Simulation summary

RPBE at r²SCAN's lattice gives the nitrogen self-interstitial in AlN (aluminum nitride) (q = -1, point group Cs) a N–N bond length at the defect of 1.512 Å.